First-principles data

formula & case & theory & remark & ∫(ρ↑ − ρ↓) dV over the atom's Voronoi cell [electrons] & net p-electron spin within the atom's projector augmented-wave sphere [electrons] & atomic d spin population ρ$_{d}$ (PAW sphere) [electrons] \\
\hline
ferroelectric orthorhombic HfO$_{2}$ & magnesium substitutional on hafnium, charge -1, spin 1/2, about C1 symmetry, nucleus: Hf with 7 O at 2.02 to 2.24 Å, 2.24 Å from the atom with the most spin & HSE06 & this charge is never the stable one; the electron may be partly the host's own & -0.010 & -0.001 & -0.010 \\